Simulation summary

[r²SCAN] TaCoCuAl in F-43m: permittivity at 633 nm (ε1) = 8.4, permittivity at 633 nm (ε2) = 28
[r2SCAN+U] PbInCrF6 in #163: energy above hull = 90 meV/atom, density = 5.51 g/cm³, formation energy with spin-orbit coupling = -2.512 eV/atom
[r²SCAN] Ba3Sr7In4 in C2/m: elastic constant (C46) = 1.1 GPa
[r²SCAN] CuTeF6 in C2/c: elastic constant (C44) = 23.1 GPa, elastic constant (C55) = 34.2 GPa, elastic constant (C66) = 13.4 GPa, elastic constant (C15) = 7.1 GPa, elastic constant (C25) = 2.6 GPa, elastic constant (C35) = 13.4 GPa
[r²SCAN] Mg2Ag6In in P42/mnm: volume = 18 Å³ per atom
[r²SCAN] Sc8CoGa2 in #12: formation energy = -0.3 eV per atom
[r²SCAN] ThPu2N4 in #63: nearest neighbours (Pu–N) = 2.21 Å, nearest neighbours (Th–N) = 2.39 Å
[r²SCAN] La3Rh4Ga4 in #12: wavelength (dip in reflectance) = 520 nm, reflectance (dip in reflectance) = 49 %